Calculated properties

La2N2S (C2/c)
functional: r2SCAN
shear modulus: 55 GPa
Young's modulus: 137 GPa

CsScIr5Si2 (P4/mmm)
functional: r2SCAN
shear modulus: 55 GPa
Young's modulus: 135 GPa

Ba4Ti7TaAs8O4 (Pmmm)
functional: r2SCAN
shear modulus: 45 GPa
Young's modulus: 114 GPa

GeIr2O6 (Pmma)
functional: r2SCAN
shear modulus: 113 GPa
Young's modulus: 298 GPa